BEEF-vdW predicts that YHf2Rh3 in P4/mmm has a lowest optical phonon at the zone centre (negative if imaginary) of 53.05 cm⁻¹. DFT-PBEsol gives MgAl2TiO6 in R-3 a lowest optical phonon at the zone centre (negative if imaginary) of 140.7 cm⁻¹, a mean electronic relative permittivity of 3.882, a mean lattice thermal conductivity at 300 K of 9.279 W/(m K), a lattice thermal conductivity across the c axis at 300 K of 11.73 W/(m K), a lattice thermal conductivity along the c axis at 300 K of 4.373 W/(m K) and a mean lattice thermal conductivity at 300 K with a single isotope of each element of 9.323 W/(m K). DFT-HSE06 gives Y2AgAuTe in P-6m2 (pressurized to 3 GPa) a lowest optical phonon at the zone centre (negative if imaginary) of 47.23 cm⁻¹. r2SCAN+D3(BJ) gives InAl3AsSb3 in Cm a lowest optical phonon at the zone centre (negative if imaginary) of 41.03 cm⁻¹. PET-MAD-S 1.6 (machine-learned potential) gives Zr3C2Si in P63/mmc a lowest optical phonon at the zone centre (negative if imaginary) of 61.56 cm⁻¹. DFT-r2SCAN predicts that K2MnCl4Br2 in I4/mmm ((001) in-plane biaxial strain of -1.2%) has a lowest optical phonon at the zone centre (negative if imaginary) of -31.87 cm⁻¹. DFT-PBEsol predicts that HfRuFe4 in F-43m has a lowest optical phonon at the zone centre (negative if imaginary) of 131.8 cm⁻¹. DFT-r2SCAN predicts that Ag2GeTe3 in Cmc21 has a lowest optical phonon at the zone centre (negative if imaginary) of 21.73 cm⁻¹, a mean lattice thermal conductivity at 300 K of 0.778 W/(m K) and a mean lattice thermal conductivity at 300 K with a single isotope of each element of 0.781 W/(m K). DFT (LDA) predicts that HfS in I41md has a lowest optical phonon at the zone centre (negative if imaginary) of 130.3 cm⁻¹. DFT-r2SCAN predicts that Ti2Fe3P2 in R3m has a lowest optical phonon at the zone centre (negative if imaginary) of 195.7 cm⁻¹. PET-MAD-S 1.6 (machine-learned potential) predicts that Hg4Se3Te in R3m ((11-20) in-plane biaxial strain of -1.2%) has a lowest optical phonon at the zone centre (negative if imaginary) of 13.85 cm⁻¹. DFT-r2SCAN gives Ga5AlN4As2 in P3m1 a lowest optical phonon at the zone centre (negative if imaginary) of 43.61 cm⁻¹. rev-vdW-DF2 gives Ag2ZnGeTe4 in I-42m a lowest optical phonon at the zone centre (negative if imaginary) of 24.28 cm⁻¹. EAM (force field) gives CuAl2-type Ta2Ni in I4/mcm ((100) in-plane biaxial strain of +2%) a lowest optical phonon at the zone centre (negative if imaginary) of 68.93 cm⁻¹. DFT-r2SCAN gives TaNb4Mo in Cmmm (uniaxial strain ∥ [100]: -1%) a lowest optical phonon at the zone centre (negative if imaginary) of 113.7 cm⁻¹. DFT (LDA) predicts that Sc3Ir2Ag in P4/mmm has a lowest optical phonon at the zone centre (negative if imaginary) of 80.78 cm⁻¹. DFT-r2SCAN predicts that NaLiNb2S4 in P-3m1 has a lowest optical phonon at the zone centre (negative if imaginary) of 57.44 cm⁻¹. SevenNet-0 (machine-learned potential) gives BaAg2SiS4 in I222 a lowest optical phonon at the zone centre (negative if imaginary) of 39.47 cm⁻¹. DFT-PBEsol predicts that GaAl3As2PSb in Cm has a lowest optical phonon at the zone centre (negative if imaginary) of 74.09 cm⁻¹. DFT-r2SCAN predicts that TaRhCo in P63/mmc has a lowest optical phonon at the zone centre (negative if imaginary) of 73.75 cm⁻¹. DFT-HSE06 gives V2CoSi2 in Immm a lowest optical phonon at the zone centre (negative if imaginary) of 22.57 cm⁻¹. SevenNet-l3i5 (machine-learned potential) gives HfNbRu2N4 in P3m1 a lowest optical phonon at the zone centre (negative if imaginary) of -254.8 cm⁻¹. MEAM (force field) gives L1₁-ordered PtCu (pressurized to 9 GPa) a lowest optical phonon at the zone centre (negative if imaginary) of 108.6 cm⁻¹. PET-OMat-S (machine-learned potential) predicts that Hf2GaN in P63/mmc (uniaxial [1-100] strain of +1.5%, laterally clamped) has a lowest optical phonon at the zone centre (negative if imaginary) of 53.73 cm⁻¹. DFT-PBEsol gives Mo2InSn3 in Fmm2 a lowest optical phonon at the zone centre (negative if imaginary) of 98.19 cm⁻¹. DFT-r2SCAN predicts that Tl3OI in Pm-3m (remark: doubtful) has a lowest optical phonon at the zone centre (negative if imaginary) of -333.9 cm⁻¹. DFT-PBEsol gives V2WSi2 in P4/mbm a lowest optical phonon at the zone centre (negative if imaginary) of 97.06 cm⁻¹, a resistivity from phonons at 300 K (in the basal plane) of 50.37 μΩ cm, a resistivity from phonons at 300 K (along c) of 87.47 μΩ cm, an electron-phonon coupling constant λ of 0.712 and an electrons' mean free path at 300 K of 2.142 nm. PET-MAD-S 1.6 (machine-learned potential) gives CsGaPH in P3m1 a lowest optical phonon at the zone centre (negative if imaginary) of 71.69 cm⁻¹. DFT-r2SCAN gives Ir2CuAl in Fm-3m a lowest optical phonon at the zone centre (negative if imaginary) of 138.4 cm⁻¹. DFT-PBEsol predicts that CuF3 in R-3c has a lowest optical phonon at the zone centre (negative if imaginary) of 89.09 cm⁻¹. optB88-vdW gives Sn2Se in P63/mmc a lowest optical phonon at the zone centre (negative if imaginary) of -57.33 cm⁻¹. DFT-r2SCAN gives In2NP in P3m1 a lowest optical phonon at the zone centre (negative if imaginary) of 32.38 cm⁻¹.